## amorphous InGaZnO4, Ga atom (bonded to 5 O; 3.26 Å from the defect) at interstitial H (charge -1; as H on metal; nearest metals Ga at 1.6 Å, Zn at 2.0 Å, Ga at 2.8 Å, In at 3.0 Å and Ga at 3.3 Å)
LAK on r2SCAN geometries results
remark: such values missed their lab check; a learned potential made the glass; usually not the lowest form at this charge; includes a lasting rearrangement of the glass
NQCC C_Q for Ga-71: 24.9 MHz